formula	space group	functional	E_f [eV per atom]
MgIr5Zn6	Immm	DFT (r2SCAN)	-0.26